* rock-salt MgS (space group Fm-3m), +1.5% biaxial strain in the (111) plane: TASK hole eff. mass (directional harmonic avg.) 0.579 m_0
* InAlN₂ (space group R3m, no. 160), uniaxially strained by -1.6% along [0001]: PBE+D3 hole eff. mass (directional harmonic avg.) 0.348 m_0, energy difference ΔE with respect to the unstrained lattice 3.154 meV per atom, σ (uniaxial, tension positive) -4.765 GPa
* HfTi3C4 (space group P-43m): GGA-PBE (remark: doubtful) hole eff. mass (directional harmonic avg.) 0.759 m_0
* Li₆S₂HI (space group C2, no. 5), (001) plane strained biaxially by -1.5%: PBEsol+D3 hole eff. mass (directional harmonic avg.) 1.099 m_0, energy difference ΔE with respect to the unstrained lattice 1.344 meV per atom, half-trace of the in-plane stress tensor (compression negative) -0.829 GPa
* TiGeSi₂O₈ (space group P3m1, no. 156), external pressure of 10 GPa: rSCAN hole eff. mass (directional harmonic avg.) 1.790 m_0
* ZrPtS₄ (space group P2/m, no. 10), -4.5% uniaxial deformation along [010], cell otherwise fixed: PBE+D3(BJ) (remark: doubtful) hole eff. mass (directional harmonic avg.) 0.534 m_0
* GeSiO₄ (space group P2₁/c, no. 14), +1.5% uniaxial deformation along [001], cell otherwise fixed: GGA-PBEsol hole eff. mass (directional harmonic avg.) 1.290 m_0, energy difference ΔE with respect to the unstrained lattice 2.402 meV per atom, σ (uniaxial, tension positive) 6.519 GPa
* Li₂CdZnP₂ (space group R3m, no. 160), -4.5% uniaxial deformation along [1-100], cell otherwise fixed: PBE+D3 hole eff. mass (directional harmonic avg.) 0.239 m_0